Computed values

Zr3Ti3W4Te3Se13S4 in P3
functional: DFT (r2SCAN)
atomic volume: 24.7 A^3/atom

Pt4In3Ga in P21/m
functional: DFT (r2SCAN)
atomic volume: 19.3 A^3/atom

Ir6ZnGa2Al3 in Immm, (100) surface
functional: DFT (r2SCAN)
remark: on (100), with the saddle 0.01 eV below the gas
DFT-r2SCAN reaction barrier for H2O dissociation starting from the free molecule and clean surface: 0.00 eV

Al14Sb17 in R3m
functional: hybrid DFT (HSE06)
calculated electronic band gap: 0.94 eV

HfZr2Si4Se in I-4m2
functional: DFT (r2SCAN)
calculated electronic band gap: 0.00 eV

praseodymium gallate in R-3c
functional: r2SCAN+U
theoretical density: 7.40 g/cc
signed distance to the hull of all other phases (positive above): 6 meV per atom
experiment: PrGaO3 (perovskite, Pnma): density 7.399 g/cm³ (from unit-cell volume)

Mg2Hf5O12 in P1
functional: r2SCAN, of the electrons alone, at long wavelengths
linear birefringence: 0.039
index of refraction (n): 2.032

TlAgMgCdSe4 in P2221
functional: DFT (r2SCAN)
formation energy: -0.67 eV atom⁻¹

YPd5Tl in Cmmm, (010) surface
functional: DFT (r2SCAN)
work function Φ: 4.10 eV

Sr12Ca4BiAs3Te10 in Pm
functional: r2SCAN+rVV10
calculated electronic band gap: 1.52 eV

lanthanum lutetium oxide in R3c
functional: DFT (r2SCAN)
elastic shear modulus: 64 GPa
tensile modulus: 166 GPa

SrCu2O4 in Pbcm
functional: hybrid DFT (HSE06)
calculated minimum vertical gap between the valence and conduction bands: 2.19 eV
theoretical density: 5.10 g/cc
signed distance to the hull of all other phases (positive above): 35 meV per atom

Ba4In7AlTe16 in Pm
functional: r2SCAN+rVV10
formation energy: -0.97 eV atom⁻¹

NiPd3 in P4/nmm
functional: DFT (r2SCAN)
theoretical density: 11.28 g/cc
cohesive energy E_c: 4.23 eV atom⁻¹
D(E_F): 1.052 per eV per atom

AgMg2AlTe4 in I-42m
functional: the study of doping limits (r2SCAN+rVV10, against HSE06's band edges)
p-type doping limit relative to the valence band maximum: 0.62 eV
n-type doping limit below the CBM: 1.08 eV
lower of the n-type and p-type doping limits: 0.62 eV

AlTiSbO6 in P42nm
functional: DFT (r2SCAN)
formation energy: -2.64 eV atom⁻¹

OsIr in P4/mmm, (101) surface, slab: large
functional: DFT (r2SCAN)
r²SCAN ΔE_ads(N): -1.11 eV
r²SCAN ΔE_ads(O): -0.17 eV
r²SCAN adsorption energy difference ΔE_N* − ΔE_O*: -0.94 eV

V4WSi3 in I4/mcm
functional: DFT (r2SCAN)
theoretical density: 7.37 g/cc
signed distance to the hull of all other phases (positive above): 34 meV per atom
cohesive energy E_c: 5.60 eV atom⁻¹
D(E_F): 0.55 per eV per atom

Zr35Ru in P-6m2
functional: DFT (r2SCAN)
formation energy: 0.03 eV atom⁻¹

Rh4SnBi in Pmn21, (120) surface
functional: DFT (r2SCAN)
non-dissociative CO2 adsorption energy with the r2SCAN functional: -0.42 eV

PtZn3 in I4/mmm
functional: r2SCAN+rVV10
elastic shear modulus: 58 GPa
tensile modulus: 156 GPa

MgHgO2 in R-3m
functional: HSEsol
total magnetic moment per atom: 0.00 μ_B/atom

CdIn31P31Te in R3m
functional: r2SCAN+rVV10
bulk elastic modulus: 69 GPa

NaLi6Pb8Cl24 in C2, (100) surface
functional: DFT (r2SCAN)
valence band maximum below the vacuum level: 7.13 eV